Simulation summary

- ν-samarium orthoborate, Sm-site Mg, 2i site at (0.06, 0.35, 0.27): r²SCAN with HSE06 band edges (remark: further charges may be stable; 4f levels left out) (0/-) CTL above the VBM 1.61 eV, (0/-) CTL below the CBM 5.36 eV
- K3NbSe4 (space group Pnma), Ti_Nb: r²SCAN+rVV10 with HSE06 band edges (remark: further charges may be stable) ZPL energy for electron capture by the 0 charge state 1.69 eV, lattice reorganization energy λ (e⁻ capture, initial q = 0) 0.57 eV, average vibrational quantum for electron capture by a centre of charge 0 21 meV, lower bound on the electron–phonon coupling strength (Huang–Rhys S) for electron capture at defect charge 0 27.1, classical activation energy for non-radiative electron capture by a centre of charge 0 0.55 eV, Eem (radiative e⁻ capture, initial charge 0) 1.12 eV
- ordered GeSe0.5S0.5 (space group Pmc2_1), F_S, under the most favorable growth conditions for the defect: r²SCAN+rVV10 with HSE06 band edges formation energy with the Fermi level at midgap 1.35 eV
- YSi1−xCox (x = 0.5) (space group Cmcm), random solid solution: r2SCAN meta-GGA mixing enthalpy 26.8 meV/atom, mixing enthalpy interaction parameter 0.215 eV per shared site, D_calc 5.10 g/cm³, excess volume over the linear Vegard interpolation between end members 1.2 %
- ordered ZnSe0.875S0.125 (space group F-43m), V_Zn, 16e site (0.62, 0.62, 0.62): r²SCAN with HSE06 band edges number of unpaired electrons per defect of charge +2 0.00, number of unpaired electrons per defect of charge -1 1, number of unpaired electrons per defect of charge -2 0.00
- Sr3GeO5 (space group P4/ncc): r2SCAN meta-GGA V/N 15.4 Å³ per atom
- Nb5Te4 (space group I4/m), Zr in dilute solid solution: r2SCAN meta-GGA (remark: it replaces Nb) solution energy at the solubility limit 0.03 eV, solute misfit volume 4.5 Å³ per solute atom
- olivine-type Mg2GeSe4, V_Ge, under the most favorable growth conditions for the defect: r²SCAN with HSE06 band edges (remark: further charges may be stable) formation energy (charge +2, Fermi level at VBM) 0.01 eV, formation energy (charge +1, Fermi level at VBM) 0.92 eV, formation energy (charge 0, Fermi level at VBM) 2.20 eV, formation energy (charge -1, Fermi level at VBM) 4.43 eV, formation energy (charge -2, Fermi level at VBM) 6.12 eV, formation energy (charge -3, Fermi level at VBM) 8.05 eV
- La2MgPtO6 (space group P2_1/c), F_O, 4e site (0.34, 0.21, 0.04): r²SCAN with HSE06 band edges zero-phonon line for hole capture in charge state 0 2.09 eV, Franck–Condon shift for hole capture at charge 0 1.25 eV, average phonon energy ⟨ħω⟩ for hole trapping at a defect of charge 0 47 meV, lower-bound Huang-Rhys factor for capture of a hole by the defect with charge 0 26.6, ΔEb (classical, nonradiative hole capture, q = 0) 0.14 eV, PL peak position for radiative hole capture by the 0 charge state 0.84 eV
- MgSe2O5 (magnesium diselenite) (space group Pbcn), Mg_i: HSE06 hybrid DFT (remark: further charges may be stable) (2+/+) CTL above the VBM 2.05 eV, (2+/+) CTL below the CBM 2.35 eV, (+/0) CTL above the VBM 2.06 eV, (+/0) CTL below the CBM 2.34 eV
- AgNO3 (silver(I) nitrate) (space group R3c), C_O: r²SCAN with HSE06 band edges zero-phonon line for hole capture in charge state -1 2.35 eV, Franck–Condon shift for hole capture at charge -1 0.56 eV, average phonon energy ⟨ħω⟩ for hole trapping at a defect of charge -1 60 meV, ΔEb (classical, nonradiative hole capture, q = -1) 1.44 eV, PL peak position for radiative hole capture by the -1 charge state 1.79 eV, emission FWHM at 300 K for hole capture in charge state -1 0.47 eV
- elemental gallium-I(110) surface, terminated by Ga over Ga: r2SCAN meta-GGA work function 4.44 eV [experimental value: Ga (Cmce): work function = 4.2 eV (metallic)]
- KReO4 (space group I41/a), (001) surface, ending in 2 O over KRe, from the bulk band edges: r2SCAN meta-GGA EA 3.45 eV
- Zr2Pt2GaBi (space group I-42d), Te_Bi: r²SCAN with HSE06 band edges (remark: further charges may be stable) (+/0) CTL above the VBM 1.22 eV, (+/0) CTL below the CBM 0.02 eV
- 4H-carborundum (space group P6_3mc), N_C-O_i: HSE06 hybrid DFT (remark: shallow levels aren't counted) highest stable charge state 1 e, minimum stable charge -1 e
- Ag2BeSnS4 (space group I-4), Ag on Sn's site: HSE06 hybrid DFT (+/0) CTL above the VBM 0.19 eV, (+/0) CTL below the CBM 1.88 eV, (0/-) CTL above the VBM 0.63 eV, (0/-) CTL below the CBM 1.45 eV, (-/2-) CTL above the VBM 1.23 eV, (-/2-) CTL below the CBM 0.84 eV
- zinc-blende magnesium telluride(100) surface, terminated by a half layer of Mg over Te: r²SCAN+rVV10 height of occupied surface states above the valence-band maximum (VBM) 0.91 eV, azimuthally averaged tensile surface stress -0.7 N/m
- Ca4AsNTe (space group Cmcm), neutral V_Ca, Wyckoff position 4c at (0, 0.4, 0.25), Ca-rich limit: r²SCAN+rVV10 formation energy 3.29 eV
- bixbyite scandium(III) oxide, Al_Sc-Mg_Sc: r2SCAN meta-GGA (remark: the host may rearrange around Al_Sc–Mg_Sc(+1)) (+/0) CTL above the VBM -0.03 eV
- CaMgPb(001) surface (space group Pnma), terminated by Ca over Pb: r2SCAN meta-GGA azimuthally averaged tensile surface stress 0.0 N/m
- ZrSe2S (space group P2_1/m): r²SCAN+rVV10 E_exf 20.4 meV Å⁻², E_exf 51 meV/atom, ionisation energy I of the free-standing layer 5.55 eV, monolayer electron affinity χ 4.58 eV, layer thickness between outermost atomic planes 6.43 angstrom
- NbNi3(001) surface (space group Pmmn), terminated by 2 Ni over Ni: r2SCAN meta-GGA azimuthally averaged tensile surface stress 2.2 N/m
- LaPtGa (space group Pnma), (101) surface, ending in LaPt over La: r2SCAN meta-GGA specific surface energy 0.91 J/m²
- La2Sn0.2Zr1.8O7 (space group Fd-3m), random solid solution: r2SCAN meta-GGA V/N 14.3 Å³ per atom